First-principles data

We ran r²SCAN on La4NiIn12 in Im-3m, no. 229 and found that its nearest-neighbour Ni–In distance is 2.64 Å, its closest In–In contact distance is 3.20 Å and its nearest-neighbour La–In distance is 3.38 Å. We ran r²SCAN+U on Mg2FeWO6 in P21/c, no. 14 and found that its largest spin magnetic moment in an atom-centered sphere is 3.36 μ_B and its energy difference E_non-AM − EAM between the most stable non-altermagnetic and altermagnetic orders is -4.1 meV per magnetic atom. We ran r²SCAN+U on Cr2ZrO7 in Pnnm and found that its E_f is -2.29 eV per atom. We ran r²SCAN+rVV10 on Tl2AgNp3S8 in Cm and found that its CBM effective mass is 1.80 m_e.